Computed values

beta-Sn3N4 (space group P63/m), (0001) surface, 5.2 Å film / DFT (LDA) / electron affinity χ: 5.9 eV
D022 ZrAl3(100) slab (space group #139), 5.9-Å-thick slab / DFT (PBE) / surface energy per unit area: 1.7 J m⁻²